Simulation summary

tetragonal (P42/nmc) HfO2 with Sr on 3.12% of the cation sites and W on 3.12% of the cation sites, stress-free, one quasi-random Hf30SrWO64 cell
functional: r2SCAN+rVV10
remark: this method missed its lab check; the tetragonal cell is distorted, and is tetragonal only on average; linear only in small fields
orientationally averaged static dielectric constant, clamped cell: 42.2
lowest principal clamped static permittivity ε^S: 20.4
intermediate principal value of the clamped static dielectric tensor: 41.1
largest principal static ε_r at constant strain: 65.1

tetragonal P42/nmc HfO2 co-doped with Y on 6.25% of cation sites and H on 3.12% of anion sites, zero external stress, random alloy modelled by one Hf30Y2O62H2 SQS
functional: LDA
remark: the same calculation in r2SCAN+rVV10 missed its lab check; linear only in small fields
orientationally averaged static dielectric constant, clamped cell: 46.1
lowest principal clamped static permittivity ε^S: 20.1
intermediate principal value of the clamped static dielectric tensor: 54.9
largest principal static ε_r at constant strain: 63.3